- SrFeO4 in I41/a: Boltzmann equation in r²SCAN relative coherence contribution to the lattice thermal conductivity at 300 K (BTE, r2SCAN) 17.83 %, mode-averaged phonon linewidth normalized by frequency at 300 K with the r2SCAN meta-GGA 3.9 %
- half-Heusler ZrNiSn: Boltzmann equation in r²SCAN relative coherence contribution to the lattice thermal conductivity at 300 K (BTE, r2SCAN) 0.68 %, κL,max/κL,min at 300 K (r2SCAN, BTE) 1.00, minimum over directions of the lattice thermal conductivity κl at 300 K from r2SCAN Boltzmann transport 17.89 W m⁻¹ K⁻¹, average phonon broadening relative to mode frequency at 300 K from the BTE with the r2SCAN functional 0.53 %, isotropic average of the lattice thermal conductivity tensor at 300 K (Boltzmann transport, r2SCAN meta-GGA) 17.89 W m⁻¹ K⁻¹, r2SCAN orientationally averaged lattice thermal conductivity κ_lat for 20 nm grains at 300 K 6.09 W m⁻¹ K⁻¹ [experiment: thermal conductivity = 17.2 W/(m K) (half-Heusler, 298 K, annealed one week)]
- PbGeO₃ in R3̄: Boltzmann equation in r²SCAN+rVV10 relative coherence contribution to the lattice thermal conductivity at 300 K (BTE, r2SCAN) 2.01 %, κL,max/κL,min at 300 K (r2SCAN, BTE) 8.05, minimum over directions of the lattice thermal conductivity κl at 300 K from r2SCAN Boltzmann transport 1.98 W m⁻¹ K⁻¹, average phonon broadening relative to mode frequency at 300 K from the BTE with the r2SCAN functional 1.14 %, isotropic average of the lattice thermal conductivity tensor at 300 K (Boltzmann transport, r2SCAN meta-GGA) 11.28 W m⁻¹ K⁻¹
- AgGa₃As₂Se₂ in P4̄m2: Boltzmann equation in r²SCAN relative coherence contribution to the lattice thermal conductivity at 300 K (BTE, r2SCAN) 4.85 %, κL,max/κL,min at 300 K (r2SCAN, BTE) 3.11, minimum over directions of the lattice thermal conductivity κl at 300 K from r2SCAN Boltzmann transport 0.98 W m⁻¹ K⁻¹, average phonon broadening relative to mode frequency at 300 K from the BTE with the r2SCAN functional 2.95 %, directionally averaged lattice contribution to the thermal conductivity at 300 K (DFT, r2SCAN) 2.36 W m⁻¹ K⁻¹